Simulation summary

According to r2SCAN meta-GGA, GeHf2Nb(1 1 0) surface (P4/mmm) (d_slab = 7.4 Å) has a near-Fermi-level density of states (DOS, window half-width ≈ 0.2 eV) of 0.854 states/eV per atom.
At the r2SCAN meta-GGA level, a neutral N interstitial in Nb3Mo3SnGe (R3) (32-atom cell) shows a maximum host-atom displacement Δr_max of 0.310 Å.
According to HSE12s, full-Heusler AuBiSr2(1 1 0) surface (d_slab = 13.9 Å) has a calculated E_gap of 0.24 eV.
According to WC, a (110) slab of C2Mg (about 14 Å thick, with silicon in place of the outermost carbon) has an ionization energy of 5.38 eV.
According to DFT (PBEsol), Ge on the C site (Ge_C) in AlCCo2Ru (P4/mmm) (25% Ge substitution) has a near-Fermi-level density of states (DOS, window half-width ≈ 0.4 eV) of 0.823 states/eV per atom, a spin polarisation in the vicinity of the Fermi level of -16.62 %, a total spin magnetic moment of the cell of 3.599 Bohr magnetons and a largest atomic spin magnetic moment of 0.720 Bohr magnetons.
At the DFT (PBEsol) level, BNi3(1 0 0) surface (Cmcm) (d_slab = 4.1 Å) shows a surface energy of 2.95 J/m2.
At the WC level, the (110) surface of MgY2 (P4/mmm) (7.8 Å film) (remark: doubtful: it includes the strain energy of another functional's geometry) shows a surface energy of 1.11 J/m2.
At the MACE-MPA-0 (machine-learned potential) level, a neutral missing W atom (v_W) in NiPt6W (P4/mmm) (32-site supercell, all Δμ = 0 relative to the elemental phases) shows a formation energy of 1.09 eV.
According to r2SCAN-L, neutral antisite Sb on the Pd sublattice (Sb_Pd) (site 1 of 4) in Nb2Pd9Sb (P4/mmm) (24-site supercell, all Δμ = 0 relative to the elemental phases) (remark: doubtful: it includes the strain energy of another functional's geometry) has a formation energy of 2.12 eV.
According to r2SCAN meta-GGA, a neutral missing Rh atom (Va_Rh) (site 2 of 3) in Rh5V3 (Amm2) (32-atom host supercell) has a mean outward displacement of first-shell atoms from the defect site of -0.040 Å and a maximum host-atom displacement Δr_max of 0.099 Å.
At the r2SCAN meta-GGA level, AgCuNiSn(10-10) surface (R-3m) (d_slab = 3.8 Å) shows an electron work function of 4.01 eV.
According to r2SCAN meta-GGA, BiCaMg(1 0 0) surface (I4/mmm) (d_slab = 4.5 Å) has a mean nearest-neighbour distance of 3.085 Å, a separation of the film's two opposite outermost atomic planes of 2.201 Å and a shortest interatomic distance of 3.032 Å.